Calculated properties

| Formula | Space group | Method | Result |
|---|---|---|---|
| K2CaH3F | Immm | PBEsol+D4 | calculated band gap E_g 3.1 eV |
| V3Mo3Sn2 | R32 | DFT-r2SCAN | heat of formation -0.1 eV atom⁻¹ |